Computed values

optB88-vdW//rev-vdW-DF2 run on loss of one I atom from adsorbed SiBrI3 to the surface, forming SiBrI2* and I*, on Si-terminated WSi2(112) in the tetragonal phase (remark: not checked against measurements; an adsorbate has partly split) finished: ΔE of reaction with adsorbates at infinite separation = -0.30 eV
DFT-PBEsol run on S substituting for Cu at the non-ground-state (metastable) Σ5 (310)[001] symmetric tilt boundary in θ-CuAl2, solute coverage of one atom per 0.91 nm² (remark: not checked against measurements) finished: solute-induced change in the work of separation per solute atom in the Rice-Wang model, lowest-energy site on either fracture surface (negative = embrittling) = -0.85 eV
DFT-r2SCAN run on InGaZnO4 in the amorphous state, O atom (bonded to 1 In and 2 Zn; 3.81 Å from the defect) at interstitial H (charge +1; as a hydroxyl; nearest metals Ga at 2.3 Å, In at 2.7 Å, In at 2.8 Å, Ga at 2.8 Å and In at 3.0 Å) (remark: such values missed their lab check; a learned potential made the glass) finished: oxygen-17 quadrupolar coupling C_Q = 4.98 MHz, η (EFG) = 0.77
PBE0-D3(BJ)/SMD//B3LYP-D4 run on the aqueous oxidation of the Si-Ge bond of Si(GeH3)2F-GeH3 (a cluster model of SiGe) by HO2⁻, 3 further explicit waters, etchant at 1 mol/L, multistep oxidation (remark: this method missed its lab check; the change with temperature is unreliable; rough, as its top isn't a saddle; ωB97M-V's barriers for Ge and SiGe are far above those from measured etch rates) finished: log10 of the per-bond transition state theory rate in s⁻¹ at 80 °C in 1 M etchant = 6.8
DFT-r2SCAN run on disilicon dinitride oxide in Cmc2_1, #36, point defect La(Si) finished: net atomic charge of La from Bader analysis, defect charge state 0 = 2.05 e, net atomic charge of La from Bader analysis, defect charge state -1 = 2.04 e, net atomic charge of La from Bader analysis, defect charge state -2 = 1.88 e, net atomic charge of La from Bader analysis, defect charge state -3 = 1.88 e
r²SCAN-D4//PBE0-D3(BJ) run on the gas-phase reaction TiCp2(OiPr)2 → TiCp2(OiPr) + OiPr (remark: not checked against measurements) finished: BDE at 298 K = 287.5 kJ/mol
transition-state theory on optB88-vdW//r²SCAN+rVV10 run on bare Mo(110), tricarbonyl(trimethylenemethane)ruthenium adsorbed on a full inhibitor layer of 3-hexyne (bound by hexyne → C6H9* + ½ H2; 3.3 per nm²), 1.54 nm² cell (remark: not checked against measurements; with estimated vibrations) finished: log10 of the rate coefficient for molecular desorption in s⁻¹ at 150 °C = 11.5, log10 of the rate coefficient for molecular desorption in s⁻¹ at 250 °C = 12.7
r²SCAN ΔSCF run on amorphous In-Zn oxide (In:Zn = 1:1), random atom, defect-free (remark: not checked against measurements; a learned potential made the glass) finished: site-averaged O 1s CLS in 4-fold indium coordination (4 sites, site BE minus mean O BE in the defect-free film) = -0.15 eV, site-averaged oxygen 1s core-electron binding energy shift (ΔCEBE) for the 4 sites bonded to 1 indium and 3 zinc atoms, relative to the oxygen mean in the defect-free film = -0.04 eV, ΔEB(Zn 2p) relative to the Zn average in the defect-free film (mean of 8 sites) = 0.06 eV, Eb(Zn 2p, lowest of 8 sites) − Eb(Zn 2p, defect-free film mean) = -0.31 eV, highest of 8 site-resolved zinc 2p binding-energy shifts, with the zinc mean in the defect-free film taken as zero = 0.32 eV, 1σ width of the Zn 2p core-level shift (CLS) distribution for 8 sites = 0.22 eV